DFT results

| Formula | System | Theory | Remark | ¹⁷O NMR quadrupolar coupling parameter C_Q [MHz] |
|---|---|---|---|---|
| non-crystalline Ga-Zn oxide of metal composition Ga:Zn = 5:1 | O atom (bonded to 2 Ga and 1 Zn; 3.07 Å from the defect) at an O vacancy (charge 0; the missing O was bonded to 3 Ga; nearest metals Ga at 1.5 Å, Ga at 1.8 Å, Ga at 2.4 Å, Zn at 3.2 Å and Ga at 3.5 Å) | HSE06 on r2SCAN geometries | such values missed their lab check; a learned potential made the glass | 6.06 |